Pd₂As/Si (110) / r2SCAN with HSE06 band edges (remark: this method failed its lab check) / Schottky barrier height for electrons: 0.63 eV / Schottky barrier height for holes: 0.49 eV
ScSi/AlGaN₂ (0001̄) / r2SCAN with HSE06 band edges (remark: this method failed its lab check) / Schottky barrier height for electrons: 1.40 eV / Schottky barrier height for holes: 2.78 eV
P63/mmc Ti2GaC(10-10) on R3m GeTe(11-20) / r2SCAN+rVV10 with HSE06 band edges (remark: this method failed a lab check: a barrier's change between two metals on one substrate) / Schottky barrier height for electrons: 0.66 eV
Ni₃Si/Si (100), with As segregated at the interface / r2SCAN with HSE06 band edges (remark: this method failed its lab check) / Schottky barrier height for electrons: 0.38 eV / Schottky barrier height for holes: 0.74 eV
WSi2 on InAlP2(110) / r2SCAN with HSE06 band edges (remark: this method failed a lab check: a barrier's change between two contacts on one III–V crystal; this method failed a lab check: a barrier's change between two nitrides or other such compounds on Si or Ge) / Schottky barrier height for electrons: 1.01 eV / Schottky barrier height for holes: 1.22 eV
Ru/AlP (110) / r2SCAN with HSE06 band edges (remark: this method failed a lab check: a barrier's change between two contacts on one III–V crystal; this method failed a lab check: a barrier's change between two nitrides or other such compounds on Si or Ge) / Schottky barrier height for electrons: 0.60 eV / Schottky barrier height for holes: 1.66 eV
Pm3̄m HfRu (111) contact to P6₃/mmc Al₅C₃N (0001) / r2SCAN+rVV10 with HSE06 band edges (remark: this method failed a lab check: a barrier's change between two metals on one substrate) / Schottky barrier height for electrons: 0.46 eV / Schottky barrier height for holes: 1.84 eV
Immm Ti3B4(001) on Cmcm CaPtO3(011) / r2SCAN+rVV10 with HSE06 band edges (remark: this method failed a lab check: a barrier's change between two metals on one substrate) / Schottky barrier height for electrons: 1.48 eV / Schottky barrier height for holes: 1.63 eV
Fm3̄m NbN (100) contact to I4̄2m Cu₂ZnSiTe₄ (001) / r2SCAN+rVV10 with HSE06 band edges (remark: this method failed a lab check: a barrier's change between two metals on one substrate) / Schottky barrier height for electrons: 0.09 eV / Schottky barrier height for holes: 0.79 eV
R3̄m PtCoO₂ (0001) contact to Pbam Bi₂Al₄O₉ (010) / r2SCAN+rVV10 with HSE06 band edges (remark: this method failed a lab check: a barrier's change between two metals on one substrate) / Schottky barrier height for electrons: 1.53 eV / Schottky barrier height for holes: 2.33 eV
CuZn (110) on a BaO-terminated BaTiO₃ (001) substrate / r2SCAN+rVV10 with HSE06 band edges / Schottky barrier height for electrons: 1.36 eV
Ta/SiGe (110) / r2SCAN with HSE06 band edges / Schottky barrier height for electrons: 0.68 eV / Schottky barrier height for holes: 0.35 eV
Pd (001) on a ZnO (101̄0) substrate / r2SCAN+rVV10 with HSE06 band edges / Schottky barrier height for electrons: 0.65 eV; vs measured: Pd on ZnO: Schottky barrier for electrons 0.65 eV
P4/mmm SrNb₄O₆ (001) contact to I4̄ InPS₄ (100) / r2SCAN+rVV10 with HSE06 band edges (remark: this method failed a lab check: a barrier's change between two metals on one substrate) / Schottky barrier height for electrons: 1.97 eV / Schottky barrier height for holes: 1.50 eV
monolayer ZrS₃/Pt (111) interface / r2SCAN+rVV10 with HSE06 band edges (remark: this method failed a lab check: a barrier's change between two contacts, against spectra) / Schottky barrier height for electrons: 0.219 eV / Schottky barrier height for holes: 1.805 eV
P6₃/mmc Tc (0001) contact to R3̄m AgScO₂ (011̄2) / r2SCAN+rVV10 with HSE06 band edges (remark: this method failed a lab check: a barrier's change between two metals on one substrate) / Schottky barrier height for electrons: 1.10 eV / Schottky barrier height for holes: 2.42 eV
Fm3̄m Au (110) contact to Pnma LaScO₃ (001) / r2SCAN+rVV10 with HSE06 band edges (remark: this method failed a lab check: a barrier's change between two metals on one substrate) / Schottky barrier height for electrons: 3.44 eV / Schottky barrier height for holes: 2.40 eV
Pt(311)/GaN(101̄0) contact / r2SCAN (remark: an idealized interface; this method failed its lab check on Si and Ge) / Schottky barrier height for electrons: 1.44 eV / Schottky barrier height to p-type material, φBp: 0.92 eV
Pt2Ga3 on β-Ga2O3(100) / r2SCAN with HSE06 band edges (remark: this method failed its lab check) / Schottky barrier height for electrons: 0.45 eV / Schottky barrier height for holes: 3.74 eV
Ru2Si on Si(111), with segregated Ba / r2SCAN with HSE06 band edges (remark: this method failed its lab check) / Schottky barrier height for electrons: 0.53 eV / Schottky barrier height for holes: 0.58 eV
P4/mmm FePt(100) on I-4 BAsO4(100) / r2SCAN+rVV10 with HSE06 band edges (remark: this method failed a lab check: a barrier's change between two metals on one substrate) / Schottky barrier height for electrons: 2.12 eV / Schottky barrier height for holes: 4.62 eV
monolayer MoS₂ with an a-Ta₀.₇Ca₀.₃O₁.₂₅N₀.₅₃ overlayer / r2SCAN with hybrid band edges (remark: a learned potential made the glass; this method failed its lab check) / conduction-edge offset (insulator relative to the semiconductor): 1.425 eV / valence-edge offset (hole barrier): 0.685 eV
RhBi/GaN (0001̄) / r2SCAN with HSE06 band edges (remark: this method failed its lab check) / Schottky barrier height for electrons: 2.05 eV / Schottky barrier height for holes: 1.11 eV
P6/mmm TaB₂ (101̄2) contact to Pnma Sr₃GeO (010) / r2SCAN+rVV10 with HSE06 band edges (remark: this method failed a lab check: a barrier's change between two metals on one substrate) / Schottky barrier height for electrons: 0.76 eV / Schottky barrier height for holes: -0.10 eV